We ran MACE-MPA-0 (machine-learned potential) on Ac substituting for Ba in Ba2LaTaO6 (space group R-3) (1 in 8) and found that its ΔE_sub is -0.5 eV.
When substitutional tellurium on the selenium site (Te_Se) (site 1 of 2) in Cu3PS2Se2 (space group Pmn21) (1-in-8 replacement) is calculated with DFT (PBEsol), the ΔE_sub is 0.6 eV.
When Zn substituting for Ru in hcp Ru (space group P63/mmc) (1 in 36) is calculated with r2SCAN meta-GGA, the ΔE_sub is 0.5 eV.
When substitutional silicon on the aluminum site (Si_Al) (next to 2 P and 2 Sb) in In2AlPSb2 (space group Cm) (1-in-6 replacement) is calculated with r2SCAN+SOC (remark: doubtful: it includes the strain energy of another functional's geometry), the ΔE_sub is 1.8 eV.
We ran DFT (PBEsol) on Sn substituting for Sb in Li3SbS4 (space group I-42m) (1 in 8) and found that its ΔE_sub is 0.6 eV.
We ran DFT (PBEsol) on Cu substituting for Hf in cotunnite HfO2 (space group Pnma) (1 in 16) and found that its ΔE_sub is 11.4 eV.
We ran HSE06 hybrid DFT on substitutional bismuth on the tin site (Bi_Sn) in stannite Cu2HgSnSe4 (1-in-5 replacement) (remark: doubtful: it includes the strain energy of another functional's geometry) and found that its ΔE_sub is 1.5 eV.
When substitutional platinum on the gold site (Pt_Au) in δ-AuSn (1-in-16 replacement) is calculated with r2SCAN meta-GGA, the ΔE_sub is -0.9 eV.
We ran DFT (PBEsol) on Sc-site Na (site 3 of 3) in monoclinic Sc2O3 (1 in 12) and found that its ΔE_sub is 9.0 eV.
When substitutional tin on the lithium site (Sn_Li) in ferroelectric LiNbO3 (1-in-8 replacement) is calculated with DFT (PBEsol), the ΔE_sub is 4.2 eV.
When substitutional lanthanum on the yttrium site (La_Y) in YAuO (space group P4/nmm) (1-in-8 replacement) is calculated with DFT (PBEsol), the ΔE_sub is 0.3 eV.
When substitutional cadmium on the tin site (Cd_Sn) in ScAgSn (space group P63mc) (1-in-12 replacement) is calculated with r2SCAN+SOC, the ΔE_sub is 1.2 eV.
We ran r2SCAN meta-GGA on substitutional rhenium on the molybdenum site (Re_Mo) (12-fold site) in Mo3Al8 (space group C2/m) (1-in-9 replacement) and found that its ΔE_sub is 0.7 eV.
When substitutional manganese on the iron site (Mn_Fe) (next to 4 Fe and 8 Ni) in Fe5Ni4 (space group I4/mmm) (1-in-15 replacement) is calculated with DFT (PBEsol), the ΔE_sub is 0.4 eV.
We ran PET-OMat-S (machine-learned potential) on substitutional iron on the manganese site (Fe_Mn) (site 2 of 2) in MnP4 (space group Cc) (1-in-8 replacement) and found that its ΔE_sub is 0.2 eV.
When substitutional tin on the aluminum site (Sn_Al) (site 3 of 3) in Al6As5Sb (space group P-4m2) (1-in-12 replacement) is calculated with MACE-MPA-0 (machine-learned potential), the ΔE_sub is 0.8 eV.
We ran optB88-vdW on Bi substituting for Sn (site 2 of 2) in Sn3Si5 (space group I-42m) (1 in 15) (remark: doubtful: it includes the strain energy of another functional's geometry) and found that its ΔE_sub is 1.0 eV.
We ran MS-PBEl on substitutional indium on the magnesium site (In_Mg) (next to 4 Mg and 4 Zr) in Mg2ZrRh (space group F-43m) (1-in-16 replacement) (remark: doubtful: it includes the strain energy of another functional's geometry) and found that its ΔE_sub is -0.7 eV.
When Rh substituting for W in wolframite-type MgWO4 (space group P2/c) (1 in 8) is calculated with DFT (PBEsol) (remark: doubtful: two programs disagree under PBEsol), the ΔE_sub is 8.0 eV.
We ran r2SCAN+SOC on substitutional cadmium on the zinc site (Cd_Zn) in VNi2Zn (space group P4/mmm) (1-in-8 replacement) and found that its ΔE_sub is 1.1 eV.
When substitutional cesium on the rubidium site (Cs_Rb) in Rb2ZrBr6 (space group I4/m) (1-in-8 replacement) is calculated with PET-OMat-S (machine-learned potential), the ΔE_sub is -0.2 eV.
We ran r2SCAN+SOC on substitutional nitrogen on the carbon site (N_C) (next to 4 Ta and 2 W) in Ta2W3TiC6 (space group P4mm) (1-in-24 replacement) and found that its ΔE_sub is -0.9 eV.
When substitutional indium on the zinc site (In_Zn) in HfCu4Zn4 (space group I4/mmm) (1-in-12 replacement) is calculated with MS0 (remark: doubtful: it includes the strain energy of another functional's geometry), the ΔE_sub is 0.4 eV.
When substitutional germanium on the aluminum site (Ge_Al) in PdNi4AlP (space group P4/mmm) (1-in-4 replacement) is calculated with HSE06 hybrid DFT, the ΔE_sub is 1.3 eV.